Calculated properties

Calculations on Al on Si's site next to interstitial O in diamond cubic Si (Fd-3m) (charge +1) with DFT-r2SCAN (remark: such values missed their lab check; one k-point can split like atoms by about 0.3 eV; the frozen core may make Si's shifts 10 to 20% too large) yield a Si 2p ΔBE (initial state, defective minus perfect crystal, 2-atom average at 2.2 Å from the defect center) of 1.52 eV, a Si 2p ΔBE (initial state, defective minus perfect crystal, 2-atom average at 2.8 Å from the defect center) of -0.12 eV, a Si 2p ΔBE (initial state, defective minus perfect crystal, 2-atom average at 3.6 Å from the defect center) of 0.66 eV, a Si 2p ΔBE (initial state, defective minus perfect crystal, 4-atom average at 3.8 Å from the defect center) of 0.27 eV, a Si 2p ΔBE (initial state, defective minus perfect crystal, 4-atom average at 4.1 Å from the defect center) of 0.23 eV and a Si 2p ΔBE (initial state, defective minus perfect crystal, 2-atom average at 4.4 Å from the defect center) of 0.24 eV.
Calculations on the C-vacancy pair (C_Si–V_Si) in quartz (silicon dioxide) (P3₂21, trigonal) (charge 0) with DFT-r2SCAN (remark: such values missed their lab check; the frozen core may make Si's shifts 10 to 20% too large) yield a Si 2p XPS binding energy shift from the pristine host (initial-state approximation, one atom 2.6 Å away from the defect center) of 0.57 eV and a Si 2p XPS binding energy shift from the pristine host (initial-state approximation, one atom 2.9 Å away from the defect center) of 0.57 eV.